Computed values

With LAK ΔSCF on r2SCAN geometries, we obtain for an In atom (with a share of the trapped electrons; neighbours O at 2.05, 2.23, 2.31 and 2.41 Å; nearest metal In at 2.70 Å; 3.71 Å from the defect) at interstitial H (charge -1; as a hydroxyl; nearest metals Ga at 2.3 Å, Ga at 2.6 Å, In at 2.6 Å, In at 2.9 Å and Ga at 3.1 Å) in non-crystalline In-Ga oxide of metal composition In:Ga = 1:1 (remark: not checked against measurements; a learned potential made the glass; metals trap two of the electrons, and in HSE06 such forms are almost never as stable as charge +1; includes a lasting rearrangement of the glass; without the cell's charged background, about 0.2 eV higher per unit of positive charge) a core-electron binding energy shift ΔCEBE of In 3d from the In mean in the defect-free film of -0.28 eV.

Calculations on an Al atom (in CH6AlN2; bonded to N and C, and to 2 N of the surface) of the adsorbed product of the step N-AlMe2* + N2H4 → N-AlMe(NHNH2)* + CH4 (earlier: AlMe3 monomer binds at N-H and loses Me as CH4) on AlN(10-10), with one NH2 on each top Al and one H on each top N (coverage 1.08 per nm²) with HSE06 ΔSCF on r2SCAN+rVV10 geometries (remark: its lab check passed, but had no case like this; the product may have lower forms) yield an aluminum 2p3/2 core-electron binding energy shift (ΔCEBE) from the same level in the substrate of -0.13 eV.

With PBEsol ΔSCF on r2SCAN+rVV10 geometries, we obtain for an O atom (bonded to O) of intact adsorbed O3 on fluorinated monoclinic HfO2(-111) surface (18.3 F/nm²) (θ = 0.76 nm⁻²) (remark: its lab check passed, but had no case like this; the surface is metastable, as it has a lower form; less sure, as electrons probably drifted into a level that the hole pulls down) an O 1s core ionization energy (relative to the vacuum level of the surface with no adsorbate, calibrated using one experimental peak) of 540.24 eV and an oxygen 1s core-electron binding energy shift (ΔCEBE) from the same level in the substrate of 2.41 eV.

With r2SCAN with semicore states, we obtain for an O atom (bonded to 3 Ga at 1.89 to 1.94 Å) (the lower in coupling of 2 such) in non-crystalline Ga-Zn oxide of metal composition Ga:Zn = 5:1 (defect-free quenched configuration #6) (remark: such values missed their lab check; a learned potential made the glass) a ¹⁷O NMR quadrupolar coupling parameter C_Q of 4.51 MHz.

Calculations on the (Mg_Si + Ti_Si) complex in beta-silicon nitride (total magnetization (μB): 0 for q = 0, 1 for q = -1, metastable minimum for q = -1) with DD-r2SCAN + one-dimensional multiphonon theory with HSE06 coupling (remark: one vibration describes it poorly; the carrier changes its orbital on the way; other routes probably dominate; such values missed their lab check badly, and real capture can be far faster) yield a hole capture cross-section σp at 300 K via direct multiphonon emission, defect charge q = -1 before capture of 4.4e-15 cm².

With DFT-r2SCAN, we obtain for Ti at the fcc Al Σ5 (210)[001] symmetric tilt GB (solute at its minimum-energy site, area per solute 0.89 nm²) (remark: may depend on the cell's size) a shortest Ti-Al distance from the solute of 2.73 Å, a Q_Bader(Ti solute) of 0.91 e and a Voronoi cell volume of the Ti solute of 15.7 Å3.

Calculations on a single Ti adatom on bare C54-TiSi2(001) with r2SCAN+rVV10 (remark: probably depends on the cell's size; the thin slab distorts; the surface is metastable, as it has a lower form) yield a closest Si separation at the diffusion saddle point (lowest-barrier hop) of 2.39 Å, an adatom height at the transition state of the easiest hop, relative to the clean surface's outermost atom of 1.88 Å, a net atomic charge from Bader analysis at the saddle of the easiest hop of 0.69 e and an unsigned Hirshfeld spin moment of the adatom in the transition state for the easiest hop of 1.45 μB.

Calculations on vacancy-mediated migration of W in Ti2AlC [P6_3/mmc] (W substituting for Al together with an Al vacancy as the initial state, whose lowest-energy solute-vacancy complex places W on an Ti site) with optB86b-vdW on r2SCAN geometries (remark: the same calculation in r2SCAN missed its lab check; diffusion in real samples may be far faster) yield a diffusion activation energy at the equilibrium vacancy concentration, bulk Al reference of 3.71 eV.

With rev-vdW-DF2, we obtain for Rh(hfac) adsorbed on Rh(100) (hfac: hexafluoroacetylacetonate) (remark: a bond is so stretched that an adsorbate may be little more than its pieces) a shortest Rh(adsorbate)–Rh(surface) bond length of 2.51 Å, a minimum bond length from adsorbed-species oxygen to surface rhodium of 2.02 Å, a minimum bond length from adsorbed-species carbon to surface rhodium of 2.12 Å, a d_max(O-C) within the adsorbate of 1.34 Å, a longest C-C bond length in the adsorbate of 1.54 Å and a d_max(C-F) within the adsorbate of 1.36 Å.

With DFT-HSE06, we obtain for an interface-adjacent H interstitial in the Al2O3/Al0.25Ga0.75N(0001) heterostructure (a-Al2O3/Al0.25Ga0.75N(000-1) (N face) interface 2, 4.6 Å into the a-Al2O3, 1 O bonded at q = +1, 2 Al bonded at q = -1) (remark: one site in one model; its depth differs with its charge; this method missed its lab check; includes rebonding) a mass-weighted structural difference between the equilibrium geometries in charge states +1 and -1 of 5.3 amu^½ Å.

With optB88-vdW//rev-vdW-DF2, we obtain for the dissociation step *CH3C → *CH3 + *C on the (100) facet of Ir (remark: not checked against measurements) a surface reaction energy ΔE, each adsorbate in its own cell of 0.45 eV.

Calculations on a Si atom (bonded to 4 C at 1.87 to 1.92 Å; 2.9 Å from the defect's centre; 3.2 Å into the 4H-SiC from the interface at the Si face (0001) of 4H-SiC) at a regular C-C bond with added O (charge 0; 0.5 Å into the 4H-SiC from the interface at the Si face (0001) of 4H-SiC) in a stack of SiO2 on the {0001} faces of 4H-SiC (structural model 4) with HSE06 ΔSCF (remark: atoms' shifts narrowly missed their lab check; one small model of the interface; a bond of the stack has broken; the named bond stays whole, and another breaks; the frozen core made Si's shifts 12% too large in test molecules) yield a ΔBE (Si 2p, same atom, with defect minus without) of 0.02 eV.

With r2SCAN on r2SCAN+rVV10 geometries, we obtain for a C atom (bonded to O and Mo; one of 4 alike) of intact adsorbed Mo(CO)6 on uncovered (100) face of copper (θ = 0.99 nm⁻²) (remark: at best metastable, as a reacted form is lower) a net Bader charge of the carbon atom in the ground state of 0.93 e, a Bader charge of C with the core hole (hole charge included) of 0.26 e and a change in adsorbate Bader electron population from the ground state to the core-hole state (overestimates electron transfer) of 0.95.

With RPBE//rev-vdW-DF2, we obtain for the reaction Cu(cod)* → Cu(cyclo[CH2CH2CHCHCH2CHCHCH])* + H* on Al/Cu-terminated θ-CuAl2(101) (cod: 1,5-cyclooctadiene) a forward activation barrier from the adsorbed reactant of 1.26 eV.

Calculations on diffusion of P along the (11-23)[1-100] symmetric tilt GB in hcp Ru with DFT-r2SCAN (remark: this method missed its lab check) yield a migration energy of the P–vacancy pair on Ru sites along [1-100] of 1.54 eV, a migration energy of the P–vacancy pair on Ru sites along [11-2-2] of 1.77 eV, an Em of the P interstitial/interstitialcy along [1-100] of 0.85 eV and an Em of the P interstitial/interstitialcy along [11-2-2] of 1.84 eV.

With harmonic transition-state theory on RPBE//rev-vdW-DF2, we obtain for the elementary step Al(CH3)3* + Ti(CH3)Cl3* → Al(CH3)3Cl* + Ti(CH3)Cl2* on Al-terminated Al3Ti(110) (remark: the program warned about an electronic state; only an estimate, as no saddle converged; further bonds break past the saddle) a 200 °C forward rate constant per site at unit coverages, log10(k/s⁻¹) of -0.8, a 300 °C forward rate constant per site at unit coverages, log10(k/s⁻¹) of 1.8, a 400 °C forward rate constant per site at unit coverages, log10(k/s⁻¹) of 3.6 and a log₁₀(k_−1/s⁻¹), reverse step, per site with θ = 1 for each reacting adsorbate, T = 300 °C of 2.6.

Calculations on the (F_O + La_Zr) complex in ordered Hf0.5Zr0.5O2 [Pc] (polar orthorhombic phase, Hf and Zr in alternate (001) planes, charge +1, spin 1/2, on the O site with 2 Hf and 1 Zr at a mean 2.11 Å, about C1 symmetry, nucleus: O with 1 O at 2.07 Å, 1 Hf at 2.09 Å, 1 Zr at 2.12 Å and 1 La at 2.32 Å, with the most spin) with r2SCAN on HSE06 geometries (remark: a lower, rearranged state exists; in a test radical the isotropic part was over 25% off the all-electron value) yield an isotropic part of the ¹⁷O hyperfine tensor of -83.5 MHz and an A_dip(¹⁷O) (A∥ = A_iso + 2A_dip) of -80.9 MHz.

With LC-ωPBE-D3(BJ)/SMD//B3LYP-D4, we obtain for the aqueous oxidation of the Si-H bond of SiH3-H by H2O2 with HF (3 further explicit waters, etchant at 1 mol/L, its parts already together, one-step oxidation) (remark: this method missed its lab check; the change with temperature is unreliable) a base-10 logarithm of the per-bond Eyring rate in s⁻¹ at 80 °C and a pre-associated etchant concentration of 1 mol L⁻¹ of -11.5.

With optB88-vdW//rev-vdW-DF2, we obtain for the reaction Al(CH3CH(CH2)CH3)* → Al* + CH3CH(CH2)CH3* on Al-terminated NiAl(100) (remark: this method puts whole depositions too far uphill) a surface reaction energy ΔE, each adsorbate in its own cell of -0.27 eV.

With harmonic transition-state theory on RPBE//rev-vdW-DF2, we obtain for the reaction AlCpI* → Al(Cp)* + I* on Al/Ir-terminated IrAl(110) (remark: an adsorbate's ring lies on the surface, and has nearly left its metal; the saddle has no imaginary mode on a rigid slab; close to its periodic image, so may depend on the cell's size) a log10 kf(200 °C) in s⁻¹ of 2.0, a log10 kf(300 °C) in s⁻¹ of 3.8 and a log10 kf(400 °C) in s⁻¹ of 5.0.

Calculations on the reaction Sn-O + H2 → Sn-H + H-O of one molecule with one Sn-O bond in ZnSnO3 (amorphous) (single typical site, bond length 2 Å, target Sn coordination: 5 O, leaving O coordination: 2 Sn and 1 Zn, angles to the bond at O: 126°, 132°) with r2SCAN on r2SCAN+rVV10 geometries (remark: the same calculation in r2SCAN+rVV10 missed its lab check on reaction energies; a learned potential made the glass; the search is unsure in glasses with a metal; reducing the cations instead may be far more favourable; the attacked bond doesn't fully break) yield an energy of the product minus that of the free molecule plus the empty glass of 1.11 eV.

With DD-PBE0 on HSE06 geometries, we obtain for Os_Ga in GaN (gallium nitride) (charge 0, spin 1/2, about Cs symmetry, nucleus: Ga with 4 N at 1.95 to 1.96 Å, 3.19 Å from the atom with the most spin, mean of 2 alike) a CQ(⁶⁹Ga) of -3.11 MHz and a Voronoi atomic spin population ρ of 0.005 electrons.

With PBEsol ΔSCF on r2SCAN geometries, we obtain for the (N_Se + V_Se) complex in ZnSe (zinc selenide) (charge +1, atom: Zn with 1 N at 1.91 Å and 2 Se at 2.46 Å, 1.9 Å from the defect) (remark: such values missed their lab check, which had only other elements) a Zn 2p core-level binding energy shift from the defect-free crystal of 0.40 eV.

With r2SCAN+rVV10, we obtain for the band of the O-H stretch of OH bonded to Hf and Si (one mode per cell) at the reacting site after the step Hf-O-H* + Hf(NMe2)4 → Hf-O-Hf(NMe2)3* + HNMe2 (earlier: HfCl4 binds at O-H and loses Cl as HCl, then H2O replaces the grafted group's Cl with OH, releasing HCl (three times)) on α-cristobalite SiO2(101) surface with 4.9 single silanol groups per nm² (supercell cross-section 1.6 nm²) (remark: the product may have lower forms) a mean internuclear distance r of the bonds taking part in the stretch of 0.975 Å and a longitudinal Cartesian force constant between the bonded atoms of 44.2 eV/Å².

Calculations on an In atom (neighbours O at 2.04, 2.15, 2.18, 2.20, 2.24 and 2.36 Å; nearest metal Ga at 2.92 Å; 3.67 Å from the defect) at an O vacancy (charge +1; the missing O was bonded to 3 Ga; nearest metals Ga at 2.1 Å, Ga at 2.5 Å, Ga at 2.6 Å, Zn at 2.7 Å and Ga at 3.5 Å) in amorphous indium gallium zinc oxide with an atomic ratio of In:Ga:Zn = 1:3:2 with DFT-r2SCAN (remark: not checked against measurements; a learned potential made the glass; this method's Ga and In couplings were 30 to 70% too small in two measured radicals; the isotropic part lacks core polarization; this form is never the stable one in HSE06) yield an A_iso(¹¹⁵In) of 63.3 MHz, a ¹¹⁵In A-tensor principal value (smallest by absolute value) of 60.9 MHz, a second-strongest principal hyperfine coupling to the indium-115 nucleus of 61.4 MHz and a ¹¹⁵In hyperfine coupling tensor principal component (largest in magnitude) of 67.6 MHz.

Calculations on interstitial Ta in a-SiN:H with 20 at.% H (ensemble mean over amorphous models, lowest-energy site in each) with PBEsol on r2SCAN geometries (remark: not checked against measurements; the glass is a bond-switching model; this method may prefer other sites; the guest binds to a flaw of the glass in some cells) yield a (+4/+3) transition level above the valence band of 0.37 eV.

Calculations on the (Ge_Al + Ge_Al) complex in alpha-alumina [R-3c] (charge +1, spin 1/2, about C3 symmetry, nucleus: Al with 6 O at 1.83 to 2.01 Å, 3.7 Å from the atom with the most spin, mean of 3 alike) with PBEsol on HSE06 geometries (remark: this charge is never the stable one; the isotropic part lacks core polarization) yield a ²⁷Al isotropic hyperfine coupling constant of 7.04 MHz and a ²⁷Al dipolar hyperfine coupling b (A∥ = a_iso + 2b) of 0.61 MHz.

With ωB97M-V/SMD//B3LYP-D4, we obtain for the aqueous cleavage of the Hf-O bond of Hf(OH)3-OHf(OH)3 (a cluster model of HfO2) by H3PO4 (2 further explicit waters, etchant at 1 mol/L, a path on which the metal first binds the new group) (remark: this method missed its lab check; includes the metal's uptake of water; the metal may hold too few waters; forms with a further bridge, which can be much lower, were left out) a ΔEel of INT3 relative to the separated reactants, bond intact and a new non-water group on the metal of -210.3 kJ/mol, an electronic energy of the fourth transition state relative to the separated reactants (Hf-O forms) of -208.7 kJ/mol, an electronic energy of the fourth intermediate relative to the separated reactants (with the bond whole and a new group other than water on the metal) of -234.0 kJ/mol, an electronic energy of the fifth transition state (Hf–O bond breaking) relative to the isolated reactants of -178.7 kJ/mol and a ΔE_elec of the product complex vs. separated reactants of -180.7 kJ/mol.

With DD-PBE0 on HSE06 geometries, we obtain for N on O's site next to interstitial H in hexagonal La2O3 [P-3m1] (charge +1, spin 1/2, on the O site with 6 La at a mean 2.73 Å, about C1 symmetry, nucleus: La with 6 O at 2.32 to 2.76 Å and 1 N at 2.80 Å, 2.8 Å from the atom with the most spin) (remark: this charge is never the stable one; the isotropic part lacks core polarization) an isotropic part of the ¹³⁹La hyperfine tensor of -15.0 MHz and a ¹³⁹La dipolar hyperfine term A_dip (A∥ = A_iso + 2A_dip) of -1.07 MHz.

Calculations on N on P's site next to interstitial H in zinc-blende GaP [F-43m] (charge +1, atom: N with 1 H at 1.03 Å and 3 Ga at 2.06 Å, part of the defect) with r2SCAN ΔSCF (remark: such values missed their lab check; one k-point can split like atoms by about 0.3 eV) yield a ΔEB(N 1s) relative to N_P (q = 0) of 0.90 eV, an initial-state component of the N 1s XPS chemical shift, referenced to nitrogen substituting for phosphorus in the 0 charge state of 0.37 eV and a final-state component of the N 1s CLS (vs. N_P with q = 0) of 0.53 eV.

Calculations on interstitial O near the interface of amorphous HfO2 on monolayer MoS2 (0.2 Å into the monolayer MoS2 from interface 2, bonded to 1 Hf + 1 S at charge 0, bonded to 1 H + 2 Hf at charge -2, Fermi level at the VBM of monolayer MoS2, against O2 molecules) with r2SCAN+rVV10 (remark: one site in one model; not checked against measurements) yield a formation energy for a defect charge of 0 of -0.84 eV and a formation energy for a defect charge of -1 of 0.98 eV.

With r2SCAN+rVV10//rev-vdW-DF2, we obtain for C6H6-precovered Mo(321) (1.2 C6H6 per nm²) with adsorbed HCOO (cell cross-section 1.67 nm^2) (remark: the same calculation in rev-vdW-DF2 missed its lab check on clean surfaces) an energy of formation from H2O(g), CH4(g) and H2(g) of -0.39 eV.